Computed values

Within r²SCAN+rVV10, C15H13N3 in P-1 is found to have a C24 of -2.6 GPa, a C25 of 2.3 GPa, a C26 of -1.5 GPa, a C34 of -2.6 GPa, a C35 of -0.3 GPa and a C36 of 0.7 GPa.

Within r2SCAN, Ta5Nb4W in #123 is found to have a modulus of rigidity (G) of 51.7 GPa, an E-modulus of 143 GPa, a lateral contraction ratio ν of 0.38, a crystallographic density D_x of 13.6 g/cm³, a bulk modulus under hydrostatic loading of 199 GPa and a universal anisotropic index of 0.12.